Simulation summary

Formula, Space group, Functional, Result
Pd5AuBi, P4/mmm, r2SCAN, Pd 4d PDOS at E_F (states/eV/Pd atom) 0.50; Au 5d PDOS at E_F (states/eV/Au atom) 0.25; Bi 6s PDOS at E_F (states/eV/Bi atom) 0.087; Bi 6p PDOS at E_F (states/eV/Bi atom) 0.52
tetragonal GaPdRhHf, "I-4m2, #119", r2SCAN, interband ε_2 at 3 eV 18; interband ε_2 at 5 eV 13
orthorhombic ZrAg2K2Se4, "C222, #21", r2SCAN+rVV10, E above hull 27 meV/atom; atomization energy per atom 3.87 eV per atom; volumetric mass density 4.57 g/cc
monoclinic In2Ba8Si, "C2/m, #12", r2SCAN, average Bader volume per Ba atom 38.6 Å^3; average Bader volume per In atom 65.1 Å^3; average Bader volume per Si atom 56.9 Å^3
orthorhombic Rh5V2Ti, "Pbam, #55", r2SCAN, electronic DOS at the Fermi energy 0.89 per eV per atom
In5Ga4, C2/m, r2SCAN, occupation n_4p per Ga atom 2.0; centre of gravity of the occupied Ga 4p states with respect to the Fermi energy -3.60 eV
monoclinic CdCuNa2F6, "P21/c, #14", r2SCAN+U, EFG V_zz (Na) 0.93 ×10²¹ V/m²; Na quadrupolar asymmetry parameter η_Q 0.80; magnitude of the Na quadrupole coupling constant 2.35 MHz; highest ν_NQR(Na) 1.29 MHz; EFG V_zz (Cu) -24.9 ×10²¹ V/m²; Cu quadrupolar asymmetry parameter η_Q 0.02
tetragonal ZnAgYLa, "P4mm, #99", r2SCAN, occupation n_5d per La atom 2.5; centre of gravity of the occupied La 5d states with respect to the Fermi energy -1.55 eV; occupation n_4f per La atom 0.1; centre of gravity of the occupied La 4f states with respect to the Fermi energy -1.10 eV; occupation n_4d per Y atom 2.3; centre of gravity of the occupied Y 4d states with respect to the Fermi energy -1.84 eV